Simulation summary

Within r²SCAN+U, BaMn(SO4)2 in R-3 is found to have a Ba root mean square displacement (1D RMSD) at 298 K of 0.098 Å, a Mn root mean square displacement (1D RMSD) at 298 K of 0.092 Å, a S root mean square displacement (1D RMSD) at 298 K of 0.083 Å and an O root mean square displacement (1D RMSD) at 298 K of 0.109 Å.